Simulation summary

formula & symmetry & case & theory & change in the relaxation volume on pairing [Å³] & largest displacement of a host atom [Å] & Bader charge of B [e] & shortest B-Mo distance [Å] & Bader charge of H [e] & shortest H-Mo distance [Å] \\
\hline
cubic molybdenum & Im-3m & B-H interstitial pair, 108-site supercell, 2.51 Å apart, sharing 2 host neighbours, B beside 6 Mo, H beside 4 Mo & r²SCAN & -0.1 & 0.41 & -0.98 & 1.99 & -0.51 & 1.83 \\